Simulation summary

RPBE//r²SCAN+rVV10 run on β-ZrF4(100) plus one ZrF4 formula unit, reaction Zr(CF3COO)2* + 2 F* → ZrF2(CF3COO)2(g) at the added Zr atom (originally bonded to 6 F), simulation cell with a 1.54 nm² cross-section parallel to the surface (remark: not checked against measurements) finished: energy cost of releasing the etch product from the surface into the gas phase = -0.23 eV